Calculated properties

paratellurite (TeO₂), Si dopant on a Te site (SiTe) by r2SCAN with HSE06 band edges → zero phonon line (hole capture at charge -2) 3.03 eV, relaxation energy (hole capture at charge -2) 1.02 eV, mean phonon energy (hole capture at charge -2) 41 meV, classical barrier to nonradiative capture (hole capture at charge -2) 0.98 eV, emission width at 300 K (hole capture at charge -2) 0.59 eV
Mg atom occupying an W site in amorphous WN, mean over sites by r²SCAN (remark: not checked against measurements; a learned potential made the glass; only 2 sites gave a value; sites were chosen for an easy hop of the host's atom) → binding energy to a neighbouring W vacancy (positive if they attract) 0.09 eV
Cu(100) slab, initially bare, with N surface coverage of 1.0 atoms per square nanometre, removal of one surface atom as Cu(g), 1.01 nm² cell by rev-vdW-DF2//r2SCAN+rVV10 (remark: not checked against measurements; an upper bound) → removal energy (at the easiest site found, with any ligands taken from the surface) 4.33 eV
alpha-AlF₃, Co at an interstitial site (Coᵢ), in the growth that favours it most, with chemical potentials relative to the elements of 0 eV for Co by r2SCAN with HSE06 band edges (remark: a lower state may be missing; not checked against measurements) → formation energy with Fermi level at valence band top (charge +1) -2.27 eV, formation energy with Fermi level at valence band top (charge 0) 6.84 eV, formation energy with Fermi level at valence band top (charge -1) 15.41 eV, formation energy with Fermi level at valence band top (charge -2) 25.61 eV, formation energy with Fermi level in mid gap 2.99 eV
freestanding (1̄11)-oriented monoclinic HfO₂ (P21/c) thin film with a thickness of 6 cation layers, bare, doped with 1 Ca for Hf and 1 O vacancy per 44 Å² cell, dopants in the second cation layer by PBEsol on r2SCAN+rVV10 geometries (remark: not checked against measurements) → solution energy (taking up rock-salt CaO and giving off monoclinic HfO2) 1.170 eV per Ca, change on doping in the vacuum-level step (face near the dopants minus far face) -0.36 eV
the gas-phase dissociation ClF4 → ClF3 + F by CCSD(T)//ωB97X-D3(BJ) (remark: not checked against measurements) → bond dissociation energy at 0 K 0.42 eV
bare (101)-oriented anatase TiO₂ substrate, ordered monolayer of the carboxylic acid C12H24O2 (R-COOH → RCOO* + H*, R = undecyl, H* on a surface anion), 2.58 molecules per nm², 1 per cell by BEEF-vdW on rev-vdW-DF2 geometries (remark: this kind of calculation missed its lab check; such changes were mostly too negative) → change in work function on coating (the step in the vacuum level, with no band bending) -1.35 eV
a-In–Ga–Zn–O with cation ratio In:Ga:Zn = 5:1:3, In atom (bonded to 6 O at 2.17 to 2.34 Å), defect-free, quenched sample 4 by HSE06 on r2SCAN geometries (remark: such values missed their lab check, which had only other elements; a learned potential made the glass) → quadrupole coupling C_Q of ¹¹⁵In 109 MHz
amorphous ternary oxide containing indium and zinc in a mole ratio of 1 to 1, O atom (bonded to 3 In; to 3 In and 1 Zn without the defect; 3.32 Å from the defect) at interstitial H (charge -1; as a hydroxyl; nearest metals Zn at 2.2 Å, Zn at 2.4 Å, In at 2.6 Å, In at 2.6 Å and In at 2.7 Å) by LAK on r2SCAN geometries (remark: such values missed their lab check; a learned potential made the glass; metals trap two of the electrons, and in HSE06 such forms are almost never as stable as charge +1; includes a lasting rearrangement of the glass) → quadrupole coupling C_Q of ¹⁷O 4.41 MHz
NH₂(ads) → NH(ads) + H(ads) on Ru(0001) with a preadsorbed NH density of 9.8 nm⁻², 1.02 nm² cell by rev-vdW-DF2 (remark: this method missed its lab check on clean surfaces' barriers; the layer rearranges into a higher form than its reference, and a lower one may exist; the barrier may be too high, as the path starts above the reactants' lowest state) → activation barrier from the adsorbed reactant 1.12 eV
bare W(110) versus amorphous SiO2 with 4.1 OH per nm², initial uptake of tetrakis(ethylmethylamido)hafnium after the inhibitor 3-hexyne (100 Pa; a full layer wherever it stays), precursor at 10 Pa by transition-state theory on rev-vdW-DF2//r2SCAN+rVV10 (no better than guessing on published processes) (remark: this method missed its lab check on sticking probabilities; first steps on ideal surfaces, not a film's selectivity; one patch of a glass that a learned potential made; the slab has a lower form; this approach missed its lab check on selectivity; uptake on SiO2 may be too high; uptake on W(110) is rough) → log10 of the uptake rate on W(110) over that on SiO2 (150 °C) -27.2, log10 of the uptake rate on W(110) over that on SiO2 (250 °C) -24.1, log10 of the uptake rate on W(110) over that on SiO2 (350 °C) -22.0
wurtzite AlN [P63mc], N on Al's site, net spin 2 μB at charge -2 and 1 μB at charge -3, in a metastable form at charge -3 by r²SCAN (remark: such values missed their lab check) → emission width at 0 K (hole capture at charge -3) 0.53 eV
unsupported 6-cation-layer ZrO₂ (110) slab cleaved from the tetragonal P42/nmc phase, indexed on a 3.6 × 3.6 × 5.2 Å cell, with 1 × (O added as a peroxide) on each face per 26 Å² cell by one-shot HSE06 on r2SCAN+rVV10 orbitals and geometries (remark: not checked against measurements; it may have no barrier to the lower form; only metastable; the k-mesh can miss a band edge) → ionisation energy (mean of both faces) 8.17 eV, electron affinity (mean of both faces) 3.04 eV, calculated band gap (counting any surface states) 5.13 eV
bare tetragonal SrTiO3(001), TiO2-ended, etch step *Ti + *OH + HBr(g) → *Ti-Br + H2O(g) (HBr turning OH into H2O, with its Br going to Ti; once the site has reacted with 1 HBr), 1.21 nm² cell by transition-state theory on r2SCAN+rVV10 (remark: not checked against measurements; a barrierless path may exist; the products lie above the transition state; the reference surface relaxed to a lower form) → log10 of the rate constant of crossing the barrier in s⁻¹ (from the adsorbed state, 25 °C) 7.8, log10 of the rate constant of crossing the barrier in s⁻¹ (from the adsorbed state, 250 °C) 10.0, log10 of the rate constant of crossing the barrier in s⁻¹ (from the adsorbed state, 600 °C) 11.2
a-HfO₂ with an OH site density of 6.7 sites/nm², reaction OH* + MeSH → SMe* + H2O (MeSH = methanethiol), 1.19 nm² cell, gas at 10 Pa by transition-state theory on optB88-vdW//r2SCAN+rVV10 (remark: not checked against measurements; one patch of a glass that a learned potential made; the product isn't quite the equation's; with estimated vibrations) → Arrhenius activation energy of desorption of the gaseous product (250 °C) 0.48 eV, log10 of the rate constant of desorption of the gaseous product in s⁻¹ (250 °C) 12.4
Si [Fd3̄m], 60° perfect dislocation, Burgers vector 1/2⟨110⟩, line along ⟨110⟩, glide plane (111), core structure: glide set, with a 5/7 ring and its core atoms paired along the line, dipole array with cores 18 Å apart by r²SCAN (remark: not checked against measurements; depends a little on where the elastic correction puts the line) → core energy (core radius b) 0.240 eV/Å